When YPo in Fm3̄m, #225 is calculated with optPBE-vdW, the K0 is 53 GPa.
We ran r2SCAN meta-GGA on ZrMo₂Ga₄ in I4/mmm, #139 and found that its K0 is 163 GPa.